| formula | symmetry | theory | volume [Å³ per atom] |
|---|---|---|---|
| ordered In$_{0.875}$Al$_{0.125}$P | Pmm2 | PET-MAD-S 1.6 (machine-learned potential) | 21.1 |